{"compound": "gaseous AlH3(C2H4)⁻", "system": "doublet, anion of: (ethylene)trihydridoaluminium", "method": "ωB97X-D3(BJ)", "largest H-Al-H angle [degrees]": 111}